{"compound": "NiMoF6", "space_group": "R-3", "method": "PBEsol", "remark": "without LO-TO splitting", "highest-frequency Γ mode without LO–TO splitting [cm^-1]": 561}
{"compound": "V2Cr2C3", "space_group": "C2/m", "method": "TM", "electronic density of states near the Fermi level (within about 0.2 eV) [states/eV per atom]": 0.654}
{"compound": "NbTiSb", "space_group": "I4mm, #107", "method": "PET-OMat-S (machine-learned potential)", "ΔHf [eV/atom]": -0.30}
{"compound": "NiRhPt", "space_group": "P3m1, #156", "method": "N12", "ΔHf [eV/atom]": 0.06}
{"compound": "Ga2CoFeRe2Mo2", "space_group": "P-4m2, #115", "method": "PBEsol", "crystallographic density Dx [g/cc]": 12.57, "avg. NN distance rNN [Å]": 2.583, "a-axis length [Å]": 4.238, "c-axis length [Å]": 6.020, "mean distance d_avg of the 8 nearest atoms from the Re site [Å]": 2.599}
{"compound": "Ta2ZrSiC4", "space_group": "P3m1, #156", "method": "HSE06", "cell volume per atom [Å³/atom]": 13.6}
{"compound": "Al4Rh2Mn", "space_group": "P4/mmm, #123", "system": "at the lattice parameters of MnRh2Cd4", "method": "MACE-MPA-0 (machine-learned potential)", "elastic stiffness constant C44 [GPa]": 40.57, "ν_VRH": 0.106, "aggregate compressional wave velocity VP [km/s]": 3.897, "polycrystalline transverse sound velocity [km/s]": 2.587, "elastic-constant Debye temperature TD [K]": 314.9}
{"compound": "Nb2GeSe2", "space_group": "R-3m, #166", "method": "OFR2", "electronic density of states near the Fermi level (within about 0.2 eV) [states/eV per atom]": 0.531}
{"compound": "NiCo4Mn", "space_group": "P2/m, #10", "system": "at the lattice parameters of MnCo4Pd", "method": "N12", "electronic density of states near the Fermi level (within about 0.2 eV) [states/eV per atom]": 1.075, "spin polarization ratio near the Fermi energy [%]": -65.08, "largest local spin magnetic moment μ_spin [Bohr magnetons]": 3.267}
{"compound": "MoNi2Ag", "space_group": "P4/mmm", "method": "WC", "electronic density of states near the Fermi level (within about 0.2 eV) [states/eV per atom]": 0.706, "mean Fermi velocity ⟨vF⟩ [10⁵ m/s]": 4.255}
{"compound": "W5NbMo2", "space_group": "Cmmm, #65", "method": "r2SCAN+SOC", "cell volume per atom [Å³/atom]": 16.1}
{"compound": "SnMgH6", "space_group": "R-3, #148", "method": "PBEsol", "hole effective mass (harmonic mean over directions) [m₀]": 1.062, "shear modulus (VRH average) [GPa]": 24.30, "Young's modulus (Voigt–Reuss–Hill average) [GPa]": 54.10, "elastic stiffness constant C11 [GPa]": 49.52, "elastic stiffness constant C12 [GPa]": -1.40}
{"compound": "Zn2Hg3Mg2Te7", "space_group": "R3m, #160", "method": "r2SCAN", "CBM effective mass [m₀]": 0.06}
{"compound": "MgGaZn2", "space_group": "Pmma, #51", "method": "PBEsol", "crystallographic density Dx [g/cc]": 5.739, "avg. NN distance rNN [Å]": 2.728, "a-axis length [Å]": 4.029, "length of lattice vector b [Å]": 4.018, "c-axis length [Å]": 8.036, "mean distance d_avg of the 12 nearest atoms from the Mg site [Å]": 2.913}
{"compound": "CuGeF4", "space_group": "C2/c, #15", "system": "at the lattice parameters of MnGeF4", "method": "HSE06", "calculated Eg [eV]": 2.65}
{"compound": "SnZnBeGeP4", "space_group": "Ama2, #40", "method": "PET-MAD-S 1.6 (machine-learned potential)", "cell volume per atom [Å³/atom]": 20.1}